Fe<sub>2</sub>PdNi (1 0 0) surface in I4/mmm, 9.0 Å thick film; HSE06 hybrid DFT (remark: doubtful: the cells may be in different spin or electronic states, so their differences needn't come from the stated change); electronic DOS in a window of about ±0.2 eV centered on the Fermi energy: 0.364 states/eV per atom; spin polarization around the Fermi energy: -35.37 %
YCoGe<sub>2</sub> (0 0 1) surface in Cmcm, 6.1 Å thick film; HSE06 hybrid DFT; electronic DOS in a window of about ±0.2 eV centered on the Fermi energy: 0.347 states/eV per atom
Ca<sub>2</sub>YAu<sub>2</sub>AgIn<sub>3</sub> (0 1 0) surface in Amm2, 13.5 Å thick film; r²SCAN+SOC (remark: doubtful); electronic DOS in a window of about ±0.2 eV centered on the Fermi energy: 0.575 states/eV per atom
TaPd<sub>2</sub> (0 1 0) surface in Immm, 3.8 Å thick film; HISS; electronic DOS in a window of about ±0.2 eV centered on the Fermi energy: 0.575 states/eV per atom
Ti3Nb3Ge2Si in P-62m; HSE06 hybrid DFT; electronic DOS in a window of about ±0.2 eV centered on the Fermi energy: 0.410 states/eV per atom
Ca2Cu2Ga in C2/c, (010) surface, 11.1 Å film; GGA-PBEsol; electronic DOS in a window of about ±0.2 eV centered on the Fermi energy: 0.635 states/eV per atom
La6CN2 in P-1; r2SCAN meta-GGA; electronic DOS in a window of about ±0.2 eV centered on the Fermi energy: 0.831 states/eV per atom
CoAu<sub>2</sub>Zn<sub>5</sub> in I4/mmm; HSE06 hybrid DFT; electronic DOS in a window of about ±0.2 eV centered on the Fermi energy: 0.256 states/eV per atom
Fe<sub>4</sub>ZnGa in C2/m; WC; electronic DOS in a window of about ±0.2 eV centered on the Fermi energy: 0.391 states/eV per atom; spin polarization around the Fermi energy: 17.55 %; maximum local spin moment: 2.259 μB
Zr2Ti2N3 in C2/m, (001) surface, 10.2 Å film; r2SCAN meta-GGA; electronic DOS in a window of about ±0.2 eV centered on the Fermi energy: 0.543 states/eV per atom
Fe<sub>6</sub>Ga (10-11) surface in R-3m, 10.2 Å thick film; HSE06 hybrid DFT; electronic DOS in a window of about ±0.2 eV centered on the Fermi energy: 0.294 states/eV per atom; spin polarization around the Fermi energy: -26.27 %; maximum local spin moment: 3.171 μB
CaPdAgSi<sub>2</sub> (1 0 0) surface in I-4m2, 10.5 Å thick film; rMS-RPBEl; electronic DOS in a window of about ±0.2 eV centered on the Fermi energy: 0.501 states/eV per atom
TaRh2Ni in I4/mmm; GGA-PBEsol; electronic DOS in a window of about ±0.2 eV centered on the Fermi energy: 1.019 states/eV per atom; mean magnitude of the group velocity on the Fermi surface: 3.122 10⁵ m/s
CuAl<sub>8</sub>, slab model of the (100) surface, parent-cubic {110} orientation, thickness of about 8 Å, with replacement of the outermost aluminum by cobalt; GGA-PBEsol; electronic DOS in a window of about ±0.2 eV centered on the Fermi energy: 0.876 states/eV per atom; spin polarization around the Fermi energy: -38.63 %; maximum local spin moment: 0.567 μB
Y<sub>2</sub>PtIn (1 1 0) surface in P4/mmm, 12.5 Å thick film; rMS-RPBEl; electronic DOS in a window of about ±0.2 eV centered on the Fermi energy: 0.715 states/eV per atom
Y<sub>4</sub>RuPt<sub>3</sub> (1 1 0) surface in P4/mmm, 9.7 Å thick film; r2SCAN meta-GGA (remark: doubtful); electronic DOS in a window of about ±0.2 eV centered on the Fermi energy: 0.558 states/eV per atom
Mo<sub>2</sub>Cr (0001) surface in P-3m1, 10.6 Å thick film; r2SCAN meta-GGA; electronic DOS in a window of about ±0.2 eV centered on the Fermi energy: 0.663 states/eV per atom
ScCoNiGe2 in I-4m2, (100) surface, 3.8 Å film; HSEsol; electronic DOS in a window of about ±0.2 eV centered on the Fermi energy: 0.220 states/eV per atom; spin polarization around the Fermi energy: 67.71 %
Ru3Co3Ni2Al4 in P2/m, (100) surface, 12.1 Å film; HISS; electronic DOS in a window of about ±0.2 eV centered on the Fermi energy: 0.210 states/eV per atom; spin polarization around the Fermi energy: 8.51 %; maximum local spin moment: 1.803 μB
Sc<sub>3</sub>BiTe<sub>2</sub> in Immm; DFT-LDA; electronic DOS in a window of about ±0.2 eV centered on the Fermi energy: 0.674 states/eV per atom
Au5Cu2 in C2/c, (001) surface, 10.8 Å film; r2SCAN meta-GGA (remark: doubtful: the cells may differ in a second way, such as a distortion that only some of them made, so their differences needn't come from the stated change); electronic DOS in a window of about ±0.2 eV centered on the Fermi energy: 0.265 states/eV per atom
AgAl3 in P4/nmm; HSE06 hybrid DFT; electronic DOS in a window of about ±0.2 eV centered on the Fermi energy: 0.264 states/eV per atom
Pd<sub>2</sub>Ni<sub>2</sub>Zn<sub>3</sub> in R-3m; r²SCAN+rVV10; electronic DOS in a window of about ±0.2 eV centered on the Fermi energy: 0.485 states/eV per atom
Rh<sub>2</sub>Sn (0 0 1) surface in Pnma, 8.0 Å thick film; r2SCAN meta-GGA; electronic DOS in a window of about ±0.2 eV centered on the Fermi energy: 0.975 states/eV per atom